First-principles data

We ran DFT (r2SCAN) on Pd3Ag2AuO6 (P2/m) and found that its mean distance from Ag to its 4 nearest neighbours is 2.228 Å and its mean distance from Au to its 4 nearest neighbours is 2.052 Å.
We ran rVV10 on AgGeSeS2 (C2/m) and found that its mean distance from Ag to its 4 nearest neighbours is 2.592 Å.
When Rb2Ag2ThO4 (C2/m) is calculated with hybrid DFT (HSE06), the mean distance from Ag to its 4 nearest neighbours is 2.585 Å.
When CuAgBr2Cl2 (C2) is calculated with rVV10 (remark: not the ground state), the mean distance from Ag to its 4 nearest neighbours is 2.599 Å and the mean distance from Cu to its 4 nearest neighbours is 2.369 Å.
We ran DFT (r2SCAN) on Ag2CdSnSSe3 (Cm) and found that its mean distance from Ag to its 4 nearest neighbours is 2.621 Å.